When the (11-20) surface of YAlO3 (space group R-3c) (8.0 Å film) is calculated with PBE, the ionization potential is 6.4 eV.